Calculated properties

Crystal	System	Functional	Remark	Result
β-Si3N4	Sb substituting for N (Sb_N), N site type: 3 × Si at mean 1.74 Å, spin polarization 0 μB at q = 0 and 1 μB at q = -1	r2SCAN	it has rearranged away from the named sites; one charge is never the lowest (negative U); this method missed its lab check	trap level Et − Ev (0/-) 4.24 eV; trap depth Ec − Et (0/-) 0.75 eV
defective α-AlF3(01-12) surface with one AlF3 added as an ad-unit	reaction Al* + 3 F* + 2 HBr(g) → AlFBr2(g) + 2 HF(g) at the added Al atom (originally bonded to 5 F), in-plane supercell area: 1.92 nm2	ωB97M-V//r²SCAN+rVV10	r2SCAN+rVV10 missed its lab check on which materials etch	overall reaction energy per atom removed 3.75 eV